Calculated properties

## TiAl$_{3}$ (space group I4/mmm, tetragonal), 0.2 at.% excess Al, D022 structure
PBEsol + transition-state theory with r2SCAN vibrations results
remark: the same calculation in r2SCAN missed its lab check on diffusion in compounds
Arrhenius activation energy at 300 °C of the net-transport (not tracer) diffusivity of whole formula units (in the basal plane): 3.24 eV
log10 of the net-transport (not tracer) diffusivity of whole formula units in cm²/s at 100 °C (in the basal plane): -45.3
log10 of the net-transport (not tracer) diffusivity of whole formula units in cm²/s at 300 °C (in the basal plane): -30.1
log10 of the net-transport (not tracer) diffusivity of whole formula units in cm²/s at 400 °C (in the basal plane): -25.8

## ZrSi (space group Cmcm, orthorhombic), 0.2 at.% excess Si
r2SCAN + transition-state theory with r2SCAN vibrations results
remark: this method missed its lab check on diffusion in compounds; a lower path may exist
Arrhenius activation energy at 300 °C of the net-transport (not tracer) diffusivity of whole formula units (along b): 5.43 eV
log10 of the net-transport (not tracer) diffusivity of whole formula units in cm²/s at 100 °C (along b): -74.3
log10 of the net-transport (not tracer) diffusivity of whole formula units in cm²/s at 300 °C (along b): -48.8
log10 of the net-transport (not tracer) diffusivity of whole formula units in cm²/s at 400 °C (along b): -41.7
prefactor of the net-transport (not tracer) diffusivity of whole formula units (along b): 0.08 cm²/s
activation volume of the net-transport (not tracer) diffusivity of whole formula units (along b): 1.46 atomic volumes

## ScAl$_{3}$ (space group Pm$\bar{3}$m, cubic), 0.2 at.% excess Al
PBEsol + transition-state theory with r2SCAN vibrations results
remark: the same calculation in r2SCAN missed its lab check on diffusion in compounds; a lower path may exist
Arrhenius activation energy at 300 °C of the net-transport (not tracer) diffusivity of whole formula units: 3.39 eV
log10 of the net-transport (not tracer) diffusivity of whole formula units in cm²/s at 100 °C: -46.8
log10 of the net-transport (not tracer) diffusivity of whole formula units in cm²/s at 300 °C: -31.1
log10 of the net-transport (not tracer) diffusivity of whole formula units in cm²/s at 400 °C: -26.6

## Al$_{2}$Cu (space group I4/mcm, tetragonal), stoichiometric crystal
r2SCAN + transition-state theory with r2SCAN vibrations results
remark: this method missed its lab check on diffusion in compounds; a lower path may exist
Arrhenius activation energy at 300 °C of the net-transport (not tracer) diffusivity of whole formula units (in the basal plane): 2.23 eV
log10 of the net-transport (not tracer) diffusivity of whole formula units in cm²/s at 100 °C (in the basal plane): -29.7
log10 of the net-transport (not tracer) diffusivity of whole formula units in cm²/s at 300 °C (in the basal plane): -19.2
log10 of the net-transport (not tracer) diffusivity of whole formula units in cm²/s at 400 °C (in the basal plane): -16.3
prefactor of the net-transport (not tracer) diffusivity of whole formula units (in the basal plane): 2 cm²/s
activation volume of the net-transport (not tracer) diffusivity of whole formula units (in the basal plane): 0.72 atomic volumes

## CoSi (space group P2$_{1}$3, cubic), 0.2 at.% excess Co
r2SCAN + transition-state theory with r2SCAN vibrations results
remark: this method missed its lab check on diffusion in compounds; a lower path may exist
Arrhenius activation energy at 300 °C of the net-transport (not tracer) diffusivity of whole formula units: 1.75 eV
log10 of the net-transport (not tracer) diffusivity of whole formula units in cm²/s at 100 °C: -28.8
log10 of the net-transport (not tracer) diffusivity of whole formula units in cm²/s at 300 °C: -20.4
log10 of the net-transport (not tracer) diffusivity of whole formula units in cm²/s at 400 °C: -18.1
prefactor of the net-transport (not tracer) diffusivity of whole formula units: 9e-06 cm²/s
activation volume of the net-transport (not tracer) diffusivity of whole formula units: 1.14 atomic volumes

## Ru$_{2}$Si (space group Pnma, orthorhombic), stoichiometric crystal
r2SCAN + transition-state theory with r2SCAN vibrations results
remark: this method missed its lab check on diffusion in compounds; a lower path may exist
Arrhenius activation energy at 300 °C of the net-transport (not tracer) diffusivity of whole formula units (along a): 3.77 eV
log10 of the net-transport (not tracer) diffusivity of whole formula units in cm²/s at 100 °C (along a): -50.8
log10 of the net-transport (not tracer) diffusivity of whole formula units in cm²/s at 300 °C (along a): -33.1
log10 of the net-transport (not tracer) diffusivity of whole formula units in cm²/s at 400 °C (along a): -28.1
prefactor of the net-transport (not tracer) diffusivity of whole formula units (along a): 1 cm²/s
activation volume of the net-transport (not tracer) diffusivity of whole formula units (along a): 0.95 atomic volumes

## AlRh (space group Pm$\bar{3}$m, cubic), 0.2 at.% excess Rh
RPBE + transition-state theory with r2SCAN vibrations results
remark: the same calculation in r2SCAN missed its lab check on diffusion in compounds; a lower path may exist
Arrhenius activation energy at 300 °C of the net-transport (not tracer) diffusivity of whole formula units: 2.78 eV
log10 of the net-transport (not tracer) diffusivity of whole formula units in cm²/s at 100 °C: -40.1
log10 of the net-transport (not tracer) diffusivity of whole formula units in cm²/s at 300 °C: -27.0
log10 of the net-transport (not tracer) diffusivity of whole formula units in cm²/s at 400 °C: -23.3

## AlHf (space group Cmcm, orthorhombic), 0.2 at.% excess Al
RPBE + transition-state theory with r2SCAN vibrations results
remark: the same calculation in r2SCAN missed its lab check on diffusion in compounds; a lower path may exist
Arrhenius activation energy at 300 °C of the net-transport (not tracer) diffusivity of whole formula units (along b): 3.83 eV
log10 of the net-transport (not tracer) diffusivity of whole formula units in cm²/s at 100 °C (along b): -54.2
log10 of the net-transport (not tracer) diffusivity of whole formula units in cm²/s at 300 °C (along b): -36.3
log10 of the net-transport (not tracer) diffusivity of whole formula units in cm²/s at 400 °C (along b): -31.2